Simulation summary

1. GaAs [F-43m], Cu on Ga's site at the Ga core of the Frank partial of vacancy type, Burgers vector 1/3⟨111⟩, line along ⟨110⟩, fault plane (111), lowest core structure found, one defect per 16.0 Å of line: r2SCAN distance from Cu to its nearest atom (in the bulk, charge -2) 2.35 Å, Löwdin charge of Cu (in the bulk, charge -2) 0.74 e
2. initially bare Al(100), after adsorbing 9.4 I per nm², removal of one surface atom as AlI2(g), 1.27 nm² cell: r2SCAN+rVV10 (remark: not checked against measurements; a rebuilt layer, which a real surface needn't reach; an upper bound) removal energy (at the easiest site found, with any ligands taken from the surface) 2.52 eV
3. clean Si(001)-2×1 at an in-plane strain of +1.5%, neutral Al atom on Si's site, 2.44 nm² cell: RPBE//r2SCAN+rVV10 (remark: r2SCAN+rVV10 missed its lab check; a bare dimer is flat rather than buckled in some state; may include the trapping of the dopant's carrier; on this stretched face a flat dimer may be lower) segregation energy from the ninth atomic layer to the top atomic layer (negative if favourable) -1.11 eV, segregation energy from the ninth atomic layer to the second atomic layer (negative if favourable) -0.62 eV, segregation energy from the ninth atomic layer to the third atomic layer (between the dimer rows) (negative if favourable) -0.27 eV, segregation energy from the ninth atomic layer to the third atomic layer (under a dimer row) (negative if favourable) -0.70 eV, segregation energy from the ninth atomic layer to the fourth atomic layer (between the dimer rows) (negative if favourable) -0.28 eV, segregation energy from the ninth atomic layer to the sixth atomic layer (negative if favourable) -0.06 eV
4. additional S atom in a-Ta36Si14N50, mean over cells, no tunneling: PBEsol + harmonic transition-state theory on rescaled r2SCAN geometries and vibrations (remark: not checked against measurements; a cell of the glass isn't fully settled; the settled glass's own saddles weren't calculated, which makes the barrier unsure; a most stable site has a host atom moved to another place, and a lower one may have been missed; mostly host atoms move at a saddle, so the prefactor is poor; leaves out a cell with no converged saddle; for H in metallic glasses such barriers are mostly above the measured ones; a learned potential made the glass; may be off by several orders of magnitude) log10 of the diffusivity in m²/s (25 °C) -63.5, log10 of the diffusivity in m²/s (100 °C) -52.1, log10 of the diffusivity in m²/s (400 °C) -31.9
5. pristine NiSi(010) in the Pnma setting with b as the smallest lattice parameter, C atom (in C4H9S; bonded to 2 H and 2 C; one of 2 alike) of reacted BuSH (split into C4H9S (on Si) and H (on Si)), coverage 0.89 per nm²: RPBE ΔSCF on r2SCAN+rVV10 geometries (remark: not checked against measurements; the thin slab distorts; the surface is metastable, as it has a lower form; other products may be lower; the hole is probably overscreened in this small cell) core-level C 1s binding-energy shift (relative to C bonded to 2 H and 2 C in gaseous BuSH, the higher in binding energy of 2 such, after adding the adsorbate-free surface's work function) -1.04 eV
6. Ni occupying W sites at the (211) twin boundary of C11b WSi2, one solute atom per 0.85 nm²: RPBE (remark: not checked against measurements) segregation energy from a substitutional site in bulk WSi2 (negative if bound) (most stable site) -0.74 eV
7. reactant complex of the gas-phase abstraction Cu(P(CH3)3)Cp + H → Cu(P(CH2)(CH3)2)Cp + H2, doublet: ωB97M-V//ωB97X-D3(BJ) (remark: not checked against measurements) enthalpy at 298 K relative to the separated reactants -91.7 kJ/mol
8. hydroxylated anatase TiO2(001) slab with 4.7 terminally bound OH per nm² of surface, intact adsorbed MeSH, coverage 0.78 per nm²: r2SCAN on r2SCAN+rVV10 geometries (remark: the real surface's full reconstruction is left out) shift of the vacuum level by the adsorbate (relative to the adsorbate-free surface) -0.38 eV